DFT results

[DFT-HSE06] sinoite (disilicon dinitride oxide), V_O–V_O complex (remark: v_O–v_O(+4) may not be converged; shallow levels aren't counted): upper limit of the stable charge-state range = 4 e
[r2SCAN with HSE06 band edges] TaVO5 (space group #14), F_O, 4e position (0.01, 0.52, 0.26), grown under conditions most conducive to this defect (remark: further charges may be stable): ΔEf(q = +1) with the Fermi energy at the VBM = -2.65 eV, ΔEf(q = 0) with the Fermi energy at the VBM = 0.51 eV
[DFT-r2SCAN] VNiP (space group #62), (001) surface plane, V-terminated, with P beneath: directionally averaged tensile surface stress = 1.7 N/m
[r2SCAN with HSE06 band edges] AgCd2GaS4 (space group #121), In_Cd, growth conditions giving the lowest defect formation energy: formation energy ΔEf with the Fermi level at the center of the bandgap = -0.08 eV
[r2SCAN+rVV10 with HSE06 band edges] ordered W0.25Mo0.75S2 (space group #187), V_S, 2h site at (1/3, 2/3, 0.44), under growth conditions most favorable to the defect: ΔEf(q = 0) with the Fermi energy at the VBM = 1.77 eV, ΔEf(q = -1) with the Fermi energy at the VBM = 2.71 eV
[DFT-r2SCAN] LiNb10O18 (space group #14), (001) surface plane, terminated by half a plane of O, with O, Nb, half a plane of O, Nb, 2 O, Nb, O, O, O, Nb, O, Nb, Li, Nb, O, Nb, O, O, O, Nb, 2 O, Nb and 2 O beneath: displacement of surface oxygen atoms away from the middle of the slab = -0.03 Å
[r2SCAN with HSE06 band edges] Dy2OS2 (space group #14), O_i, growth conditions giving the lowest defect formation energy: formation energy ΔEf with the Fermi level at the center of the bandgap = 1.86 eV
[r2SCAN with HSE06 band edges] fluorite cerium(IV) oxide, V_O (remark: further charges may be stable): emission FWHM at room temperature for hole capture in charge state +1 = 0.48 eV